{"compound": "La-Cu-In-Ga compound La₂Cu₃InGa₄", "space_group": "P4̄m2, tetragonal", "method": "r2SCAN", "plasma frequency [eV]": 4.63, "rms Fermi velocity [×10⁵ m/s]": 6.32, "resistivity times mean free path [×10⁻¹⁶ Ω m²]": 15.5, "lowest plasma frequency [eV]": 3.66, "highest plasma frequency [eV]": 5.05, "resistivity times mean free path along best axis [×10⁻¹⁶ Ω m²]": 13.0}
{"compound": "Sr2Ni5Zn5", "space_group": "Pmmm", "method": "r2SCAN", "plasma frequency [eV]": 4.27, "rms Fermi velocity [×10⁵ m/s]": 5.02, "resistivity times mean free path [×10⁻¹⁶ Ω m²]": 14.5, "lowest plasma frequency [eV]": 3.01, "highest plasma frequency [eV]": 6.01, "resistivity times mean free path along best axis [×10⁻¹⁶ Ω m²]": 8.21}
{"compound": "Y5MgAg6", "space_group": "Immm", "method": "r2SCAN", "plasma frequency [eV]": 3.70, "rms Fermi velocity [×10⁵ m/s]": 4.28, "resistivity times mean free path [×10⁻¹⁶ Ω m²]": 16.6, "lowest plasma frequency [eV]": 3.36, "highest plasma frequency [eV]": 4.17, "resistivity times mean free path along best axis [×10⁻¹⁶ Ω m²]": 13.5}
{"compound": "Ce7Ni3", "space_group": "P63mc", "method": "r2SCAN", "plasma frequency [eV]": 1.07, "rms Fermi velocity [×10⁵ m/s]": 0.75, "resistivity times mean free path [×10⁻¹⁶ Ω m²]": 35.5, "lowest plasma frequency [eV]": 1.01, "highest plasma frequency [eV]": 1.19, "resistivity times mean free path along best axis [×10⁻¹⁶ Ω m²]": 30.9}
{"compound": "Rh-Ir-Pt compound Rh₁₂IrPt₃", "space_group": "P4/mmm, tetragonal", "method": "r2SCAN", "plasma frequency [eV]": 7.32, "rms Fermi velocity [×10⁵ m/s]": 4.68, "resistivity times mean free path [×10⁻¹⁶ Ω m²]": 4.63, "lowest plasma frequency [eV]": 6.73, "highest plasma frequency [eV]": 7.60, "resistivity times mean free path along best axis [×10⁻¹⁶ Ω m²]": 4.32}
{"compound": "Y-Mg-In compound YMgIn", "space_group": "P6₃/mmc, hexagonal", "method": "r2SCAN", "plasma frequency [eV]": 3.04, "rms Fermi velocity [×10⁵ m/s]": 3.93, "resistivity times mean free path [×10⁻¹⁶ Ω m²]": 26.2, "lowest plasma frequency [eV]": 2.27, "highest plasma frequency [eV]": 3.36, "resistivity times mean free path along best axis [×10⁻¹⁶ Ω m²]": 22.8}
{"compound": "La-Ni-Ir compound LaNiIr", "space_group": "C2/m, monoclinic", "method": "r2SCAN", "plasma frequency [eV]": 2.84, "rms Fermi velocity [×10⁵ m/s]": 3.75, "resistivity times mean free path [×10⁻¹⁶ Ω m²]": 25.1, "lowest plasma frequency [eV]": 1.98, "highest plasma frequency [eV]": 3.35, "resistivity times mean free path along best axis [×10⁻¹⁶ Ω m²]": 18.0}
{"compound": "Y₄PS₃", "space_group": "I4/mmm, tetragonal", "method": "r2SCAN", "plasma frequency [eV]": 5.36, "rms Fermi velocity [×10⁵ m/s]": 7.91, "resistivity times mean free path [×10⁻¹⁶ Ω m²]": 14.4, "lowest plasma frequency [eV]": 3.97, "highest plasma frequency [eV]": 5.93, "resistivity times mean free path along best axis [×10⁻¹⁶ Ω m²]": 12.1}
{"compound": "CaTaRh", "space_group": "P4/nmm", "method": "r2SCAN", "plasma frequency [eV]": 4.03, "rms Fermi velocity [×10⁵ m/s]": 5.10, "resistivity times mean free path [×10⁻¹⁶ Ω m²]": 15.9, "lowest plasma frequency [eV]": 1.71, "highest plasma frequency [eV]": 4.79, "resistivity times mean free path along best axis [×10⁻¹⁶ Ω m²]": 11.3}
{"compound": "lanthanum iridium tin germanide LaIr₂SnGe", "space_group": "P4/nmm, tetragonal", "method": "r2SCAN", "plasma frequency [eV]": 3.56, "rms Fermi velocity [×10⁵ m/s]": 4.07, "resistivity times mean free path [×10⁻¹⁶ Ω m²]": 17.2, "lowest plasma frequency [eV]": 2.02, "highest plasma frequency [eV]": 4.12, "resistivity times mean free path along best axis [×10⁻¹⁶ Ω m²]": 13.2}
{"compound": "Mg-Rh-Au compound Mg₆Rh₂Au", "space_group": "P3̄m1, trigonal", "method": "r2SCAN", "plasma frequency [eV]": 5.23, "rms Fermi velocity [×10⁵ m/s]": 6.31, "resistivity times mean free path [×10⁻¹⁶ Ω m²]": 12.4, "lowest plasma frequency [eV]": 4.93, "highest plasma frequency [eV]": 5.37, "resistivity times mean free path along best axis [×10⁻¹⁶ Ω m²]": 12.1}
{"compound": "silver hafnium telluride AgHf₄Te₈", "space_group": "F4̄3m, cubic", "method": "r2SCAN+rVV10", "plasma frequency [eV]": 2.10, "rms Fermi velocity [×10⁵ m/s]": 3.85, "resistivity times mean free path [×10⁻¹⁶ Ω m²]": 43.8}
{"compound": "Sr-Ni-Ir compound Sr₂NiIr₂", "space_group": "Immm, orthorhombic", "method": "r2SCAN", "plasma frequency [eV]": 5.21, "rms Fermi velocity [×10⁵ m/s]": 7.33, "resistivity times mean free path [×10⁻¹⁶ Ω m²]": 13.9, "lowest plasma frequency [eV]": 1.26, "highest plasma frequency [eV]": 7.44, "resistivity times mean free path along best axis [×10⁻¹⁶ Ω m²]": 7.20}
{"compound": "Y-Mg-Rh compound YMg₂Rh₃", "space_group": "P3̄m1, trigonal", "method": "r2SCAN", "plasma frequency [eV]": 4.51, "rms Fermi velocity [×10⁵ m/s]": 5.18, "resistivity times mean free path [×10⁻¹⁶ Ω m²]": 13.3, "lowest plasma frequency [eV]": 4.42, "highest plasma frequency [eV]": 4.56, "resistivity times mean free path along best axis [×10⁻¹⁶ Ω m²]": 13.0}
{"compound": "zirconium gallium sulfide Zr₅Ga₃S", "space_group": "P6₃/mcm, hexagonal", "method": "r2SCAN", "plasma frequency [eV]": 2.29, "rms Fermi velocity [×10⁵ m/s]": 2.54, "resistivity times mean free path [×10⁻¹⁶ Ω m²]": 25.6, "lowest plasma frequency [eV]": 2.11, "highest plasma frequency [eV]": 2.63, "resistivity times mean free path along best axis [×10⁻¹⁶ Ω m²]": 18.4}
{"compound": "yttrium vanadium platinum silicide Y₂VPt₃Si₄", "space_group": "P4̄m2, tetragonal", "method": "r2SCAN", "plasma frequency [eV]": 1.81, "rms Fermi velocity [×10⁵ m/s]": 3.44, "resistivity times mean free path [×10⁻¹⁶ Ω m²]": 57.4, "lowest plasma frequency [eV]": 1.08, "highest plasma frequency [eV]": 2.08, "resistivity times mean free path along best axis [×10⁻¹⁶ Ω m²]": 43.9}
{"compound": "Sr-Rh-Ag-Sn compound Sr₂RhAg₃Sn₄", "space_group": "P4̄m2, tetragonal", "method": "r2SCAN", "plasma frequency [eV]": 4.88, "rms Fermi velocity [×10⁵ m/s]": 6.89, "resistivity times mean free path [×10⁻¹⁶ Ω m²]": 15.1, "lowest plasma frequency [eV]": 2.05, "highest plasma frequency [eV]": 5.80, "resistivity times mean free path along best axis [×10⁻¹⁶ Ω m²]": 10.9}
{"compound": "ZrPS", "space_group": "P4/nmm", "method": "r2SCAN", "plasma frequency [eV]": 5.01, "rms Fermi velocity [×10⁵ m/s]": 7.30, "resistivity times mean free path [×10⁻¹⁶ Ω m²]": 15.9, "lowest plasma frequency [eV]": 1.79, "highest plasma frequency [eV]": 6.00, "resistivity times mean free path along best axis [×10⁻¹⁶ Ω m²]": 11.4}
{"compound": "Mg-In compound Mg₃In₇", "space_group": "C2/m, monoclinic", "method": "r2SCAN", "plasma frequency [eV]": 7.55, "rms Fermi velocity [×10⁵ m/s]": 11.6, "resistivity times mean free path [×10⁻¹⁶ Ω m²]": 10.5, "lowest plasma frequency [eV]": 7.11, "highest plasma frequency [eV]": 7.82, "resistivity times mean free path along best axis [×10⁻¹⁶ Ω m²]": 9.77}
{"compound": "titanium platinum carbide Ti₅Pt₂C₃", "space_group": "R3̄m, rhombohedral", "method": "r2SCAN", "plasma frequency [eV]": 3.88, "rms Fermi velocity [×10⁵ m/s]": 3.27, "resistivity times mean free path [×10⁻¹⁶ Ω m²]": 11.6, "lowest plasma frequency [eV]": 3.04, "highest plasma frequency [eV]": 4.24, "resistivity times mean free path along best axis [×10⁻¹⁶ Ω m²]": 9.85}
{"compound": "Y6Au2S", "space_group": "P21/c", "method": "r2SCAN", "plasma frequency [eV]": 1.37, "rms Fermi velocity [×10⁵ m/s]": 1.61, "resistivity times mean free path [×10⁻¹⁶ Ω m²]": 45.8, "lowest plasma frequency [eV]": 1.16, "highest plasma frequency [eV]": 1.62, "resistivity times mean free path along best axis [×10⁻¹⁶ Ω m²]": 34.9}
{"compound": "ZrNb4Mo", "space_group": "C2/m", "method": "r2SCAN", "plasma frequency [eV]": 4.92, "rms Fermi velocity [×10⁵ m/s]": 3.76, "resistivity times mean free path [×10⁻¹⁶ Ω m²]": 8.54, "lowest plasma frequency [eV]": 4.69, "highest plasma frequency [eV]": 5.31, "resistivity times mean free path along best axis [×10⁻¹⁶ Ω m²]": 7.42}
{"compound": "La-Sc-Ag compound La₂ScAg", "space_group": "P4mm, tetragonal", "method": "r2SCAN", "plasma frequency [eV]": 2.72, "rms Fermi velocity [×10⁵ m/s]": 3.03, "resistivity times mean free path [×10⁻¹⁶ Ω m²]": 21.5, "lowest plasma frequency [eV]": 1.02, "highest plasma frequency [eV]": 3.26, "resistivity times mean free path along best axis [×10⁻¹⁶ Ω m²]": 15.3}
{"compound": "Ni2GaP", "space_group": "P21/c", "method": "r2SCAN", "plasma frequency [eV]": 3.91, "rms Fermi velocity [×10⁵ m/s]": 4.78, "resistivity times mean free path [×10⁻¹⁶ Ω m²]": 16.2, "lowest plasma frequency [eV]": 3.55, "highest plasma frequency [eV]": 4.52, "resistivity times mean free path along best axis [×10⁻¹⁶ Ω m²]": 11.9}